Computed values

We ran optB88-vdW on a neutral Ni vacancy in ScIrNiIn (F-43m) (32-atom cell, from the pure elements) (remark: doubtful: it includes the strain energy of another functional's geometry) and found that its E_f is 0.3 eV.

We ran HISS on a (100) slab of AlZn2AgSe4 (I-42m, no. 121) (5.8 Å slab) and found that its ionization energy is 6.6 eV.

When Au substituting for Mn in MnAl (Pm-3m) (1 in 16) is calculated with WC, the average DOS within approximately ±0.4 eV of the Fermi level is 0.950 states/eV per atom and the degree of spin polarisation around E_F is -34.74 %.

When VSe2H (R3m, no. 160) is calculated with vdW-DF3-opt1, the average volume per atom is 15 Å^3/atom.

When Cd2HgZn3Te6 (P31m) is calculated with DFT (LDA), the hole eff. mass (directional harmonic avg.) is 0.150 mₑ, the arithmetic mean of the Voigt and Reuss shear moduli is 16.54 GPa, the Young's modulus (Voigt–Reuss–Hill average) is 44.77 GPa, the highest Γ-point phonon frequency of the simulation cell is 186.8 cm-1, the ν_VRH is 0.353 and the isotropic aggregate V_P is 3.408 km s⁻¹.

When a (110) slab of BiIrSc (F-43m, no. 216) (9.0 Å slab) is calculated with DFT (r2SCAN), the vacuum work function is 3.9 eV.

We ran DFT (r2SCAN) on a (110) slab of Au2Yb (I4/mmm, no. 139) (10.3 Å slab) (remark: doubtful) and found that its mean distance to the closest neighbouring atom is 2.973 Å and its minimum distance between any two atoms is 2.947 Å.

We ran hybrid DFT (HSE06) on Ga at the In position (GaIn) in InTi2N (R-3m, no. 166) (on 1 of 7 sublattice sites) and found that its average DOS within approximately ±0.4 eV of the Fermi level is 0.359 states/eV per atom.

When a (10-10) slab of TiLiRb2Cl6 (P-3m1, no. 164) (6.0 Å slab) is calculated with PBEsol+SOC (remark: doubtful: it includes the strain energy of another functional's geometry), the E_surf is 0.1 J m-2.

When Ta at the Nb position (TaNb) in orthorhombic potassium niobate (on 1 of 8 sublattice sites) is calculated with MACE-MPA-0 (machine-learned potential), the substitutional energy is -1.0 eV.

We ran hybrid DFT (HSE06) on ordered Ba0.25Ca0.75Al2 (R3m, no. 160) and found that its average DOS within approximately ±0.4 eV of the Fermi level is 0.431 states/eV per atom.

When Sn4Sb3Te (Cmmm, no. 65) is calculated with r²SCAN+rVV10, the average DOS within approximately ±0.4 eV of the Fermi level is 0.440 states/eV per atom.